Q: What does LAK give for orthorhombic HfTi3Ge4 in Pmmm, no. 47 (+1.12% shear strain between [100] and [010])?
A: The computed band-gap energy is 0.00 eV.

Task: estimate the WC result for cubic Ca2AlTaO6 in Fm-3m, no. 225.
Answer: computed lowest direct bandgap 3.560 eV

Q: What does r²SCAN+D3(BJ) give for SbCl5 in P21/c (at 1 GPa)?
A: The cell length a is 9.359 Å, the cell length b is 11.53 Å, the cell parameter along the c axis is 11.96 Å, the density is 3.245 g/cc, the average nearest-neighbour interatomic distance is 2.363 Å and the min. Cl–1NN distance is 2.312 Å.

Q: What does rev-vdW-DF2 give for cubic Ta6WSi in Pm-3, no. 200?
A: The computed band-gap energy is 0.00 eV.

Task: estimate the r2SCAN result for Ti4Al2Sn5Ge in Cm.
Answer: enthalpy of formation -0.25 eV/atom

Q: What does PBEsol give for orthorhombic LaPd4Al in Cmmm, no. 65?
A: The ΘD (elastic) is 296.6 K.

Task: estimate the rVV10 result for R-niobium pentoxide (remark: doubtful).
Answer: computed band-gap energy 2.21 eV
As measured, Nb2O5 (amorphous) has a band gap of 3.4 eV.

Q: What does HISS give for tetragonal Ta2Pt9Ni in P4/mmm, no. 123?
A: The net magnetization is 0.13 Bohr magnetons per atom.

Q: What does PBEsol give for monoclinic Ba2SrO3 in C2/m, no. 12 (C2 order)?
A: The enthalpy of formation is -2.69 eV/atom.

Task: estimate the PET-OMat-S (machine-learned potential) result for rhombohedral Cr2Ti3Hf2N7 in R3m, no. 160.
Answer: enthalpy of formation -1.39 eV/atom

Q: What does r2SCAN give for orthorhombic UBC (uranium borocarbide) in Cmcm, no. 63 (+2.4% biaxial strain in the (001) plane)?
A: The volume per atom is 12.2 Å³/atom.

Task: estimate the HSE12 result for trigonal ZrSn4S4Se6 in P3m1, no. 156.
Answer: absorption edge at α = 10 μm⁻¹ 2.542 eV, 589 nm reflectivity 28.39 %, refractive index at 589 nm 3.280, imaginary part of the refractive index at 589 nm 0.054, refractive index at 193 nm 2.691 and imaginary part of the refractive index at 193 nm 2.288

Q: What does PBEsol give for trigonal Pb3Zn3S4Te2 in P3m1, no. 156?
A: The volume per atom is 27.7 Å³/atom.

Q: What does MACE-MPA-0 (machine-learned potential) give for orthorhombic Ni4TiSi3 in Cmm2, no. 35?
A: The enthalpy of formation is -0.44 eV/atom.

Q: What does HSE06 give for melilite-type Sr2MnGe2OS6 (spins alternating (100) planes)?
A: The computed lowest direct bandgap is 3.459 eV and the maximum site-projected spin moment is 4.421 μ_B.
In the lab, Sr2MnGe2OS6 (tetragonal, P-421m) shows a band gap of 3.51 eV.

Task: estimate the r2SCAN result for NbTe in P63/mmc (+2% biaxial strain in the (11-20) plane).
Answer: strain perpendicular to the (11-20) plane -2.038 %

Q: What does r2SCAN give for orthorhombic Ca2AgAuAs2 in Amm2, no. 38?
A: The enthalpy of formation is -0.93 eV/atom.

Q: What does HSE06 give for triclinic HgIn2PbI3Cl in P-1, no. 2 (P1 order with 47% unlike pairs) (remark: doubtful: it includes the strain energy of another functional's geometry)?
A: The relative energy taking the Cm atomic ordering with 42% unlike-species pairs as zero is 7.071 meV per atom.

Task: estimate the PBEsol+DMFT result for trigonal SrFeRuO6 in P-31m, no. 162.
Answer: long-time d-shell moment in the paramagnet (maximum over sites) 2.920 μ_B and largest instantaneous d-shell moment m_inst 3.179 μ_B

Task: estimate the PBEsol result for tetragonal Fe4CoBi4 in I4/m, no. 87 (on the lattice of Fe4CoSb4).
Answer: DOS near EF (about ±0.2 eV) 1.034 states/eV per atom, spin polarisation in the vicinity of the Fermi level -37.30 % and maximum site-projected spin moment 2.095 μ_B

Q: What does N12 give for rhombohedral Cu3S2Se in R3m, no. 160?
A: The bulk modulus K is 83 GPa.

Task: estimate the r2SCAN result for rhombohedral BaCaAsBr in R-3m, no. 166.
Answer: density 3.935 g/cc, average nearest-neighbour interatomic distance 3.095 Å, cell length a 4.996 Å, cell parameter along the c axis 38.91 Å and average nearest-neighbor distance at the 4-coordinate As site 3.000 Å

Task: estimate the MACE-MPA-0 (machine-learned potential) result for monoclinic Mg2LaTaO6 in C2/m, no. 12.
Answer: Voigt–Reuss–Hill shear modulus 46.17 GPa, Young's modulus (Voigt–Reuss–Hill average) 123.4 GPa, Hill-averaged Poisson ratio 0.337, longitudinal sound velocity vl (polycrystalline) 5.805 km/s, S-wave velocity of the polycrystalline material 2.881 km/s and ΘD (elastic) 400.7 K

Task: estimate the LDA result for a 2D form of SnS2 (tin disulfide) (+2.4% biaxial strain in its plane).
Answer: direction-averaged hole mass mh (harmonic mean) 0.464 m_0, strain energy 11.50 meV per atom and mean in-plane stress (σxx + σyy)/2 (negative in compression) 2.076 N/m